Compound  Symmetry  Theory  Mg₆SiGe₂–Mg₆SiSn₂ mixing energy (Immm endmembers as reference) [meV atom⁻¹]
Ge1 Mg6 Si1 Sn1  No. 44  PBEsol+D3  6.061